First-principles data

Compound; Space group; System; Theory; Result
InAl2BP4; Imm2; -; HSE06 hybrid DFT; density of states N(E) averaged over approximately E_F ± 0.2 eV 0.223 states/eV per atom
TaZn7; Fm-3m, no. 225; +1.5% uniaxial strain along [111]; r2SCAN meta-GGA; "density of states N(E) averaged over approximately E_F ± 0.2 eV 0.253 states/eV per atom; uniaxial stress (tension positive) 2.232 GPa"
Mg2Ir2Ga3; C2/m, no. 12; -; mBEEF; density of states N(E) averaged over approximately E_F ± 0.2 eV 0.369 states/eV per atom
B11 TiAg; P4/nmm, no. 129; -; r2SCAN meta-GGA; density of states N(E) averaged over approximately E_F ± 0.2 eV 0.411 states/eV per atom
LiAu4; Immm; -; vdW-DF-cx; density of states N(E) averaged over approximately E_F ± 0.2 eV 0.281 states/eV per atom
V2NbCu3; P4/mmm, no. 123; -; HSEsol; "density of states N(E) averaged over approximately E_F ± 0.2 eV 0.707 states/eV per atom; Hill-averaged shear modulus G_H 59.17 GPa; E_Hill 160.3 GPa; elastic tensor component C11 299.6 GPa; elastic tensor component C12 113.8 GPa; elastic tensor component C13 143.4 GPa"
Au6Cu2Zn; Fmmm; -; r2SCAN meta-GGA; density of states N(E) averaged over approximately E_F ± 0.2 eV 0.292 states/eV per atom
LaMoN2; R-3m, no. 166; -; DFT (PBEsol); "density of states N(E) averaged over approximately E_F ± 0.2 eV 0.505 states/eV per atom; mean magnitude of the group velocity on the Fermi surface 3.989 10⁵ m/s"
GeSi7C2; Imm2, no. 44; at 3 GPa; mBEEF; density of states N(E) averaged over approximately E_F ± 0.2 eV 0.214 states/eV per atom
Ti4W5; P-3m1, no. 164; +1% biaxial strain in the (10-10) plane; r2SCAN meta-GGA; "density of states N(E) averaged over approximately E_F ± 0.2 eV 1.228 states/eV per atom; E_strain 3.223 meV/atom; average in-plane stress (tensile positive) 2.885 GPa"
Mo5V3; Cmmm; -; r2SCAN meta-GGA; density of states N(E) averaged over approximately E_F ± 0.2 eV 0.483 states/eV per atom
CrCo3; I4/mmm; +1% biaxial strain in the (001) plane; r2SCAN meta-GGA; "density of states N(E) averaged over approximately E_F ± 0.2 eV 0.989 states/eV per atom; mean magnitude of the group velocity on the Fermi surface 3.063 10⁵ m/s; spin polarization near E_F -16.43 %; largest local magnetic moment (spin contribution) 1.659 μ_B"